Q: What does a thermal average over PBEsol's bands (fitted to HSE06's, with spin-orbit coupling) give for Be2CuBS4 (space group I-42m, no. 121) (carriers: electrons)?
A: The m*_cond (electrons, HSE06 bands) is 0.444 m_0.

Q: What does a thermal average over PBEsol's bands (fitted to HSE06's, with spin-orbit coupling) give for ordered In0.4Al0.6Sb (space group C2, no. 5) (carriers: electrons) (remark: not converged)?
A: The m*_cond (electrons, HSE06 bands) is 0.165 m_0.

Task: estimate the a thermal average over PBEsol's bands (fitted to HSE06's) result for CaGeO3 perovskite (space group Pnma, no. 62) (carriers: electrons).
Answer: m*_cond (electrons, HSE06 bands) 0.458 m_0

Task: estimate the a thermal average over PBEsol's bands (fitted to HSE06's, with spin-orbit coupling) result for ordered Ge0.5Si0.5C (space group P-4m2, no. 115) (carriers: electrons).
Answer: m*_cond (electrons, HSE06 bands) 0.325 m_0

Q: What does a thermal average over PBEsol's bands (fitted to HSE06's) give for Ag3GeF7 (space group Cm, no. 8)?
A: The m*_cond (electrons, HSE06 bands) is 0.590 m_0.

Q: What does a thermal average over PBEsol's bands (fitted to HSE06's) give for chalcopyrite CuGaS2 (space group I-42d) (carriers: both)?
A: The m*_cond (electrons, HSE06 bands) is 0.211 m_0.

Task: estimate the a thermal average over PBEsol's bands (fitted to HSE06's) result for BiTmO3 (space group R3c, no. 161).
Answer: m*_cond (electrons, HSE06 bands) 0.678 m_0

Task: estimate the a thermal average over PBEsol's bands (fitted to HSE06's) result for GaGeO2N (space group C2/m, no. 12) (carriers: electrons).
Answer: m*_cond (electrons, HSE06 bands) 0.267 m_0

Task: estimate the a thermal average over PBEsol's bands (fitted to HSE06's) result for TbTlTe2 (space group R-3m, no. 166).
Answer: m*_cond (electrons, HSE06 bands) 0.876 m_0

Task: estimate the a thermal average over PBEsol's bands (fitted to HSE06's, with spin-orbit coupling) result for β-GeBr4 (remark: not converged).
Answer: m*_cond (electrons, HSE06 bands) 1.798 m_0

Q: What does a thermal average over PBEsol's bands (fitted to HSE06's) give for Ag2AlBSe4 (space group I-4)?
A: The m*_cond (electrons, HSE06 bands) is 0.174 m_0.

Q: What does a thermal average over PBEsol's bands (fitted to HSE06's) give for InGaO3 (space group R3c) (carriers: electrons)?
A: The m*_cond (electrons, HSE06 bands) is 0.233 m_0.

Task: estimate the a thermal average over PBEsol's bands (fitted to HSE06's, with spin-orbit coupling) result for GeSi3C4 (space group P-4m2) (carriers: electrons).
Answer: m*_cond (electrons, HSE06 bands) 0.313 m_0

Task: estimate the a thermal average over PBEsol's bands (fitted to HSE06's) result for Zn4SrBaP4 (space group P-3m1, no. 164) (carriers: electrons).
Answer: m*_cond (electrons, HSE06 bands) 0.477 m_0

Task: estimate the a thermal average over PBEsol's bands (fitted to HSE06's) result for wurtzite AlP (carriers: electrons).
Answer: m*_cond (electrons, HSE06 bands) 0.324 m_0